First-principles data

According to r2SCAN, TiRhZnIn [F-43m] has a n(In 5s) per atom summed over filled states of 1.2, a DOS-weighted average of E − E_F over occupied In 5s states of -6.88 eV, a n(In 5p) per atom summed over filled states of 2.9 and a DOS-weighted average of E − E_F over occupied In 5p states of -3.36 eV.

According to r2SCAN+rVV10, BeIn₂I₄ [P2₁] has an electric field gradient V_zz at Be of 0.022 ×10²¹ V/m², an EFG asymmetry parameter η at the Be site of 0.65, an unsigned quadrupole coupling constant (QCC) of Be of 0.028 MHz and a highest-frequency Be NQR line of 0.015 MHz.

According to r2SCAN+rVV10, MnSiTe₃ [R3̄] has a V/N of 28.1 Å³ per atom.

According to r2SCAN, Li₄Sc₃PaS₈ [R3̄m] has a magnitude of the spin contribution to the protactinium magnetic moment in the presence of SOC of 0.80 μB.

At the r2SCAN level, Ag6SnF12 [R-3] shows a n(F 2p) per atom summed over filled states of 5.7 and a DOS-weighted average of E − E_F over occupied F 2p states of -4.39 eV.

According to r2SCAN, CaRuPdSi2 [I-4m2] has an imaginary part of the interband dielectric function at 0.5 eV of 24, an imaginary part of the interband dielectric function at 0.75 eV of 38, an imaginary part of the interband dielectric function at 1 eV of 22, an imaginary part of the interband dielectric function at 1.25 eV of 20, an imaginary part of the interband dielectric function at 1.5 eV of 24 and an imaginary part of the interband dielectric function at 2 eV of 16.

According to r2SCAN, Pd₈PtCu₂ [C2/m] has an electric field gradient V_zz at Cu of 0.44 ×10²¹ V/m², an EFG asymmetry parameter η at the Cu site of 0.00, an unsigned quadrupole coupling constant (QCC) of Cu of 2.32 MHz and a highest-frequency Cu NQR line of 1.16 MHz.

At the r2SCAN+rVV10 level, CsVSeS₂ [P1̄] shows a hole mass along the a-axis of 0.73 m_e and a m_h at 5° to [001] of 22 m_e.

According to r2SCAN, NiPt₂Se₄ [Fd3̄m] has a plasmonic figure of merit −ε′/ε″ at 633 nm of 0.27, a percentage of solar radiation absorbed by an opaque slab of 45 %, a VLT (10 nm film) of 31 % and a mean ε2 over 800–2500 nm (interband only, no Drude term) of 29.

According to r2SCAN, Sc₆PtAs₂Se₃ [C2/m] has a closest Sc–Pt contact distance of 2.66 Å, a closest Sc–As contact distance of 2.68 Å and a closest Sc–Se contact distance of 2.76 Å.

According to r2SCAN+U, BaLaCoNbO₆ [P1] has a m_e* at 2° from [101] of 1.4 m_e, a m_e* at 15° from [011] of 4.7 m_e and a m_e* at 12° from [111̄] of 9.3 m_e.

According to r2SCAN, Ti₄SbAs₂P [P3̄m1] has a C11 of 173 GPa, a C12 of 62.2 GPa, a C13 of 89.7 GPa, a C33 of 179 GPa, a C44 of 104 GPa and a C14 of -6.2 GPa.